Cl atom adsorbed on Rh(111) at an AlCl precoverage of 9.9 nm⁻², lateral cell area: 1.01 nm²
functional: rev-vdW-DF2
remark: this method missed its lab check on clean surfaces; the layer rearranges into a higher form than its reference, and a lower one may exist
adsorption energy, with more negative values meaning stronger binding: -1.66 eV
coverage-induced change in adsorption energy from the clean surface (positive if weaker): 1.95 eV

Ru(CO)4(ads) on NH-precovered Ru(0001) with a NH areal density of 7.9 × 10^14 cm⁻², lateral cell area: 1.02 nm²
functional: RPBE//rev-vdW-DF2
remark: the same calculation in rev-vdW-DF2 missed its lab check on clean surfaces; a ligand is bound by another atom than usual; the layer rearranges into a higher form than its reference, and a lower one may exist
adsorption energy, with more negative values meaning stronger binding: -0.81 eV